1. trigonal ordered Sc0.5Ga0.25Al0.25N in #156: optB88-vdW hole mass (harmonic mean over directions) 3.614 m_e
2. Sr3PbSe4 in P4/mmm: TM hole mass (harmonic mean over directions) 0.242 m_e
3. cubic ordered Na0.75Li0.25H in #221: PBEsol hole mass (harmonic mean over directions) 0.962 m_e, shear modulus (Hill average) 23.07 GPa, Young's modulus (Hill average) 53.43 GPa, highest zone-centre vibration of the computed cell 903.6 cm⁻¹, Poisson's ratio (Hill average) 0.158, longitudinal speed of sound in a polycrystal 6.546 km/s
4. monoclinic Cu2CdSiTe3Se in #8: AK13 hole mass (harmonic mean over directions) 0.325 m_e
5. rhombohedral Y4Al3N7 in #160: r²SCAN hole mass (harmonic mean over directions) 0.476 m_e, shear modulus (Hill average) 95.97 GPa, Young's modulus (Hill average) 247.1 GPa, elastic constant C11 327.4 GPa, elastic constant C12 147.0 GPa
6. CsRbLi2TiSe4 in P2: r2SCAN+D3(BJ) hole mass (harmonic mean over directions) 0.961 m_e
7. tetragonal CeNI in #129: PBEsol hole mass (harmonic mean over directions) 0.624 m_e
8. tetragonal Na2MoOBr5 in #107: LDA (remark: not the ground state; doubtful: the gap is so narrow that the bands may be inverted) hole mass (harmonic mean over directions) 1.846 m_e
9. monoclinic Na2HgSnSSe3 in #8: LDA (remark: doubtful) hole mass (harmonic mean over directions) 1.358 m_e
10. monoclinic ordered Rb0.5K0.5SbF4 in #5: r2SCAN+D3(BJ) (remark: doubtful) hole mass (harmonic mean over directions) 4.756 m_e
11. monoclinic SrCa2Cd3O6 in #12: r2SCAN+rVV10 (remark: doubtful) hole mass (harmonic mean over directions) 0.993 m_e
12. PbHg2MgTe3S in P1: PBEsol hole mass (harmonic mean over directions) 0.883 m_e, shear modulus (Hill average) 8.50 GPa, Young's modulus (Hill average) 22.54 GPa, highest zone-centre vibration of the computed cell 345.7 cm⁻¹, Poisson's ratio (Hill average) 0.325, longitudinal speed of sound in a polycrystal 2.184 km/s